First-principles data

| formula | space group | method | remark | formation enthalpy [eV atom⁻¹] |
|---|---|---|---|---|
| Ga3InZn2Pd8Sc2 | Immm | r²SCAN | - | -0.70 |
| V2KBr6 | P-31m | GGA-PBEsol | - | -1.22 |
| GaZn8Au6 | R-3 | DFT-LDA | doubtful: it includes the strain energy of another functional's geometry | -0.17 |
| Al2Ru4ScLu5 | I4/mmm | r²SCAN | - | -0.53 |
| RhIrW | P21/m | r²SCAN+SOC | doubtful: it includes the strain energy of another functional's geometry | -0.27 |
| HfCo2Ga5 | I4/mmm | GGA-PBEsol | - | -0.40 |
| WMoZr8Ge6 | I-42m | BEEF-vdW | - | -0.66 |
| Mg2Cd2Zn4Te5Se3 | Pm | GGA-PBEsol | - | -0.57 |
| Pt4VS3Se7 | Cm | r²SCAN+D3(BJ) | - | -0.51 |
| InAl3Sb2As2 | P1 | DFT-LDA | doubtful: it includes the strain energy of another functional's geometry | -0.26 |
| Co2Hf3Si3 | Cmcm | SevenNet-0 (machine-learned potential) | - | -0.87 |
| LiPtCaSr | Cm | DFT-LDA | doubtful: it includes the strain energy of another functional's geometry | -0.45 |
| MgCd2S3 | Cc | r²SCAN | - | -1.08 |
| Cr2Pd3Pt5 | Pm | GGA-PBEsol | not the ground state | -0.10 |
| AgAuMgSr | R3m | PET-OMAD-S (machine-learned potential) | - | -0.45 |
| Bi2Ga2Pt4ZrHf3 | C2 | r²SCAN | - | -0.94 |